Calculated properties

When Pt2TeSe (space group R3m) is calculated with r²SCAN+rVV10, the electrons per atom (filled shells, Se 4p) is 4.3 and the band centre from the Fermi level (filled shells, Se 4p) is -4.01 eV.
We ran DFT (r2SCAN) on ZrTaMn (space group Imma) and found that its elastic constant (C44) is 75.4 GPa, its elastic constant (C55) is 52.3 GPa and its elastic constant (C66) is 70.3 GPa.
We ran r²SCAN+rVV10 on InPbLiCl6 (space group P-31c) and found that its field gradient Vzz (Li) is 0.00 ×10²¹ V/m², its field gradient Vzz (Pb) is -1.56 ×10²¹ V/m², its field gradient's asymmetry (Pb) is 0.00, its field gradient Vzz (In) is 0.37 ×10²¹ V/m², its field gradient's asymmetry (In) is 0.00 and its quadrupole coupling size (In) is 6.91 MHz.
When RhYO3 (space group C2/c) is calculated with DFT (r2SCAN), the volume is 11.7 Å³ per atom.
When FeNb3P6O24 (space group R3) is calculated with r²SCAN+U, the field gradient Vzz (Fe) is 0.47 ×10²¹ V/m² and the field gradient's asymmetry (Fe) is 0.00.
We ran DFT (r2SCAN) on Pt6RhMg (space group P4/mmm) and found that its elastic constant (C11) is 371 GPa, its elastic constant (C12) is 140 GPa, its elastic constant (C13) is 183 GPa, its elastic constant (C33) is 315 GPa, its elastic constant (C44) is 100 GPa and its elastic constant (C66) is 62.3 GPa.
When CeSe2I2 (space group C2/m) is calculated with r²SCAN+rVV10 shifted to the HSE06 gap, the refractive index at 589 nm (along b) is 2.26, the refractive index at 589 nm (at 33° from c) is 2.76 and the refractive index at 589 nm (at 12° from a) is 3.29.
We ran r²SCAN+rVV10 on ordered Hg0.5Cd0.5Te (space group Pmn2_1) and found that its electrons per atom (filled shells, Te 5p) is 5.0 and its band centre from the valence band top (filled shells, Te 5p) is -2.25 eV.
When Fe7Mn2Y3 (space group R-3m) is calculated with DFT (r2SCAN), the states at the Fermi level is 0.40 per eV per atom.
We ran DFT (r2SCAN) on Pd2AgTe2 (space group C2/m) and found that its volume is 21.9 Å³ per atom.
We ran DFT (r2SCAN) on Pt4FeMo (space group C2/m) and found that its largest spin moment within a sphere is 3.34 μB.
We ran DFT (r2SCAN) on IrRu2V (space group P1) and found that its colour CIELAB (L*) is 85, its colour CIELAB (a*) is 0.00, its colour CIELAB (b*) is -2 and its colour CIELAB (C*) is 2.
We ran DFT (r2SCAN) on InIrHfMg (space group P4mm) and found that its mean Bader basin volume (Mg) is 5.9 Å³, its mean Bader basin volume (Hf) is 14.3 Å³, its mean Bader basin volume (Ir) is 26.9 Å³ and its mean Bader basin volume (In) is 28.2 Å³.
We ran DFT (r2SCAN) on Mn2WGa (space group Fm-3m) and found that its shear modulus is 62.2 GPa, its Young's modulus is 164 GPa, its Poisson ratio is 0.32, its density is 10.6 g/cm³, its hydrostatic bulk modulus is 151 GPa and its universal anisotropy index is 5.3.
We ran DFT (r2SCAN) on Hf2TiPt (space group P4/mmm) and found that its absorption of a small sphere in water (400 to 700 nm) is 19 μm²/μm³ and its absorption of a small sphere in water (700 to 1350 nm) is 4.5 μm²/μm³.
We ran DFT (r2SCAN) on Zn2Ti (space group Fd-3m) and found that its log moment slope with log volume is 0.60 and its hydrostatic bulk modulus is 118 GPa.
When CoCu3Be4 (space group P4/mmm) is calculated with DFT (r2SCAN), the interband ε2 (0.5 eV) is 47, the interband ε2 (0.75 eV) is 53, the interband ε2 (1 eV) is 42, the interband ε2 (1.25 eV) is 38, the interband ε2 (1.5 eV) is 22 and the interband ε2 (2 eV) is 12.
We ran r²SCAN+rVV10 on C11H9Cl2NO5 (space group P-1) and found that its field gradient Vzz (N) is 1.93 ×10²¹ V/m², its field gradient's asymmetry (N) is 0.74, its quadrupole coupling size (N) is 0.956 MHz and its highest NQR line (N) is 0.893 MHz.
When Ag3MoCl7 (space group Cm) is calculated with r²SCAN+U+rVV10, the calculated least direct gap is 0.30 eV.
We ran r²SCAN shifted to the HSE06 gap on LuCa2SbO6 (space group C2/m) and found that its refractive index at long wavelengths is 1.88, its electronic permittivity is 3.53, its refractive index at 589 nm is 1.90, its birefringence at long wavelengths is 0.020, its birefringence at 589 nm is 0.020 and its Abbe number is 47.
We ran DFT (r2SCAN) on Pb2UO11Te3 (space group P2_1/c) and found that its mean Bader charge (Pb) is 1.48 e, its mean Bader charge (U) is 3.07 e, its mean Bader charge (Te) is 2.36 e and its mean Bader charge (O) is -1.19 e.
We ran DFT (r2SCAN) on MgRh2Zn6 (space group C2/m) and found that its reflectance (450 nm) is 50 %, its reflectance (550 nm) is 54 %, its reflectance (633 nm) is 57 % and its reflectance (650 nm) is 59 %.
We ran r²SCAN+rVV10 on Tl2LiCl3 (space group Pnma) and found that its field gradient Vzz (Li) is 0.037 ×10²¹ V/m², its field gradient's asymmetry (Li) is 0.78, its quadrupole coupling size (Li) is 0.036 MHz and its highest NQR line (Li) is 0.020 MHz.
When CmHAt2 (space group P6_3/mmc) is calculated with r²SCAN+rVV10 shifted to the HSE06 gap, the onset of direct absorption at 1 per μm is 3.51 eV, the calculated onset above band gap is 0.16 eV, the onset of direct absorption at 10 per μm is 3.80 eV, the direct absorption at 589 nm is 0.00 per μm and the efficiency of an ideal solar cell 0.5 μm thick by direct absorption is 1.3 %.
We ran DFT (r2SCAN) on pyrochlore Os2KO6 and found that its magnetic moment is 0.00 μB per atom.
We ran DFT (r2SCAN) on PaCe3Li3S8 (space group R-3m) and found that its magnetic moment is 0.27 μB per atom.
When C6H6CaCl2N2O (space group Pc) is calculated with hybrid DFT (HSE06), the calculated least direct gap is 5.05 eV and the calculated band gap with spin-orbit coupling is 4.79 eV.
We ran hybrid DFT (HSE06) on K3TeO3F3 (space group R3) and found that its calculated least direct gap is 4.74 eV, its calculated band gap with spin-orbit coupling is 4.73 eV and its calculated least direct gap with spin-orbit coupling is 4.75 eV.
When IrZn2CuO6 (space group P2_1/c) is calculated with hybrid DFT (HSE06), the calculated band gap is 1.23 eV.
We ran r²SCAN+rVV10 on Al2Te2BrCl (space group Cm) and found that its electron effective mass is 0.36 electron masses.
We ran DFT (r2SCAN) on Pd2BaGe2 (space group P4/nmm) and found that its states at the Fermi level per eV per atom of its element (Ba 5d) is 0.49, its states at the Fermi level per eV per atom of its element (Pd 4d) is 0.29, its states at the Fermi level per eV per atom of its element (Ge 4s) is 0.043 and its states at the Fermi level per eV per atom of its element (Ge 4p) is 0.63.
When Pd12Fe3Mn (space group P4/mmm) is calculated with DFT (r2SCAN), the volume is 14.5 Å³ per atom.